Computed values

cubic Ca6Al2NF [Fm-3m] by DFT (r2SCAN) → net magnetization 0.030 T, spin polarisation at the Fermi level 16 %
rhombohedral SrSnTe2 [R-3m] by r2SCAN+rVV10 → atomic volume 35 Å³ per atom